At the r2SCAN meta-GGA level, Ni$_{4}$CaAs$_{3}$ [P4/mmm] (remark: metallic, and in good metals electrons carry most of the heat) shows an electronic thermal conductivity by Wiedemann Franz at 300 K of 21 W/(m K), a bulk over shear modulus of 2.60, a longitudinal sound speed of 4.96 km/s, a transverse sound speed of 2.50 km/s, a mean sound speed of 2.80 km/s, a Debye temperature of 338 K and a minimum lattice thermal conductivity of 0.91 W/(m K).
According to r²SCAN+rVV10, Sn$_{2}$AsTe [R$\bar{3}$m] (remark: metallic, and in good metals electrons carry most of the heat) has an electronic thermal conductivity by Wiedemann Franz at 300 K (r2SCAN) of 17 W/(m K), a bulk over shear modulus of 2.73, a longitudinal sound speed of 3.62 km/s, a transverse sound speed of 1.80 km/s, a mean sound speed of 2.01 km/s, a Debye temperature of 200 K and a minimum lattice thermal conductivity of 0.44 W/(m K).
At the r2SCAN meta-GGA level, AlGa$_{3}$Sr$_{2}$ [P$\bar{6}$m2] (remark: metallic, and in good metals electrons carry most of the heat) shows an electronic thermal conductivity by Wiedemann Franz at 300 K of 24 W/(m K), a bulk over shear modulus of 1.32, a longitudinal sound speed of 4.62 km/s, a transverse sound speed of 2.84 km/s, a mean sound speed of 3.13 km/s, a Debye temperature of 314 K and a minimum lattice thermal conductivity of 0.65 W/(m K).
At the r2SCAN meta-GGA level, PtPd$_{4}$MnP [P4/mmm] (remark: metallic, and in good metals electrons carry most of the heat) shows an electronic thermal conductivity by Wiedemann Franz at 300 K (PBEsol) of 87 W/(m K), a bulk over shear modulus of 2.72, a longitudinal sound speed of 4.91 km/s, a transverse sound speed of 2.44 km/s, a mean sound speed of 2.74 km/s, a Debye temperature of 331 K and a minimum lattice thermal conductivity of 0.90 W/(m K).